Computed values

CaRh2P2 (P-3m1) / r2SCAN / plasma frequency 5.26 eV / Fermi velocity vF (rms) 5.88 ×10⁵ m/s / resistivity–mean free path product (ρλ) 11.1 ×10⁻¹⁶ Ω m² / minimum plasma frequency 3.30 eV / maximum plasma frequency 6.01 eV / ρ × λ (best axis) 9.00 ×10⁻¹⁶ Ω m²